Calculated properties

## C6H2Br4 (#14), in the C6H2Cl4 lattice
rVV10 results
hole mass (harmonic mean over directions): 3.158 m_e